Formula & Space group & Functional & Remark & Result & experiment \\
\hline
tantalum pentoxide & No. 12 & HSE06 & - & theoretical band gap E_g 3.82 eV & Ta2O5 (phase not stated): band gap 4.0 eV \\
La₂Rh₄Sb₃Te & No. 115 & r2SCAN & - & mean atoms-in-molecules (AIM) basin volume for La 22.6 Å³; mean atoms-in-molecules (AIM) basin volume for Rh 20.8 Å³; mean atoms-in-molecules (AIM) basin volume for Sb 22.8 Å³; mean atoms-in-molecules (AIM) basin volume for Te 23.1 Å³ & - \\
CrGaV₆ & No. 200 & r2SCAN & metallic, and in good metals electrons carry most of the heat & K/μ 1.90; longitudinal sound velocity 6.58 km s⁻¹; transverse elastic wave velocity v_t 3.66 km s⁻¹; average elastic wave velocity v_m 4.08 km s⁻¹; Debye temperature 513 K; minimal lattice thermal conductivity (k_min) 1.4 W/(m K) & - \\
Ni₂Sn₄Y₃ & No. 12 & r2SCAN & - & unscreened plasma energy of the conduction electrons 2.60 eV; unscreened plasma energy (minimum over polarisation directions) 2.19 eV; position of the lowest plasmon resonance 13.83 eV; percentage of solar radiation absorbed by an opaque slab 49 %; daylight transmission at 10 nm thickness 35 %; width of the hyperbolic frequency range 0.00 eV & - \\
Mg₂PoSe & No. 122 & r2SCAN+rVV10 & - & theoretical direct gap E_g,dir with spin-orbit coupling included 1.69 eV & - \\
CuMgO₆Se₂ & No. 12 & r2SCAN+U & - & largest sphere-integrated spin magnetic moment 0.68 μB & - \\
ZrFe4Pt & F-43m & r2SCAN & - & stiffness coefficient c11 266 GPa; stiffness coefficient c12 125 GPa; stiffness coefficient c44 91.4 GPa & - \\
InGeTaS5 & P-1 & r2SCAN & - & volume per atom 24.7 Å³/atom & - \\